Computed values

| compound | symmetry | case | theory | remark | result |
|---|---|---|---|---|---|
| cubic BAs | F-43m | nickel interstitial, in the lowest form on its migration path | PBEsol | not checked against measurements | isotropic elastic dipole in charge state 0 (positive for lattice expansion) 6.9 eV |
| diamond-cubic Ge | Fd-3m | Os on Ge's site, in its lowest form at each charge | r2SCAN | - | isotropic elastic dipole in charge state 0 (positive for lattice expansion) -1.4 eV |
| α-CaF2 | - | hafnium interstitial, in the lowest form on its migration path | r2SCAN | a rival form or path lies close; the supercell may bias an open shell's anisotropy; not checked against measurements | elastic dipole P at charge +2, Fermi level at the valence band maximum, with Pij = P δij (positive for expansion of the host) 12.8 eV |
| zinc-blende GaAs | F-43m | Ta on Ga's site, in its lowest form at each charge | HSE06 | - | isotropic elastic dipole in charge state 0 (positive for lattice expansion) 3.5 eV |
| cubic ZnSe | - | lead substituting for zinc, in its lowest form at each charge | HSE06 | not checked against measurements | isotropic elastic dipole in charge state 0 (positive for lattice expansion) 10.3 eV |
| ZnTe | F-43m | interstitial O, in the lowest form on its migration path | HSE06 | not checked against measurements | elastic dipole P at charge -2, Fermi level at the valence band maximum, with Pij = P δij (positive for expansion of the host) 3.1 eV |
| zinc-blende CdTe | F-43m | Bi on Cd's site, in its lowest form at each charge | DD-r²SCAN | not checked against measurements | elastic dipole P at charge +1, Fermi level at the valence band maximum, with Pij = P δij (positive for expansion of the host) 6.1 eV |
| zinc-blende InP | F-43m | Rh on In's site, in its lowest form at each charge | HSE06 | - | elastic dipole P at charge -1, Fermi level at the valence band maximum, with Pij = P δij (positive for expansion of the host) -6.0 eV |